Simulation summary

[r2SCAN+D3(BJ)] Ca2Mn3ReO16 (space group Cm): volume = 14.7 Å³/atom
[r2SCAN+rVV10] zinc metasilicate (space group Ibam), tin-on-silicon substitution, site fraction 1/8 (remark: doubtful: the cell isn't fully relaxed): substitution energy = 4.92 eV
[DFT-PBEsol] Ca3Mg3In8 (space group C2/m), neutral calcium vacancy (17-fold site), calculated in a cell of 28 atoms: density of states within about 0.4 eV of the Fermi level = 0.360 states/eV per atom
[PET-OMat-S (machine-learned potential)] Ti6GaSn2 (space group P31m), neutral tin self-interstitial, 27-atom supercell, elemental reference states: formation energy = 3.33 eV
[DFT-r2SCAN] LaCrCl3F3 (space group Fmm2) (remark: doubtful): mean electron effective mass = 1.34 m_e
[DFT-r2SCAN] YPtPdIn (space group F-43m), copper-on-platinum substitution, site fraction 1/8: lattice constant a = 6.748 Å, mean distance from the doped site to its 8 nearest neighbours = 2.909 Å, change in volume per atom = -0.246 %
[DFT-HSE06] Ge4SSe2Te (space group Pm), freestanding sheet, 1-layer: calculated band gap = 1.75 eV
[MACE-MPA-0+D3(BJ) (machine-learned potential)] Mo3WS8 (space group Imm2): volume = 17.9 Å³/atom
[PET-OMat-S (machine-learned potential)] MoGaO4 (space group I41md), (1 1 0)-oriented surface, 9.2 Å thick: surface energy = 0.93 J/m2
[DFT-PBEsol] RhAg8 (space group I4/mmm): bulk modulus = 132 GPa
[DFT-HSE06] SrPtAuSn2 (space group P4/nmm), (1 0 0)-oriented surface, 7.0 Å thick (remark: doubtful: the cell's symmetry or starting geometry may have kept it from a lower structure): work function = 3.87 eV
[DFT-PBEsol] Sn4SbP2 (space group R-3m), (10-11)-oriented surface, 7.0 Å thick: surface energy = 0.56 J/m2